HSE06 run on Ho3AlC (Pm-3m) finished: 300 K intrinsic carrier concentration = 1e+20 per cm³, 600 K intrinsic carrier concentration = 1.5e+20 per cm³, 900 K intrinsic carrier concentration = 2.3e+20 per cm³